NaDyS2 (R-3m): calculated and measured properties

Lattice constant c: lab: 19.92 Å (α-NaFeO2 type, X-ray diffraction) | calculated: DFT-PBE 20.03 Å; DFT-PBEsol 19.72 Å
Lattice constant a: lab: 3.978 Å (α-NaFeO2 type, X-ray diffraction) | calculated: DFT-PBE 3.989 Å; DFT-PBEsol 3.931 Å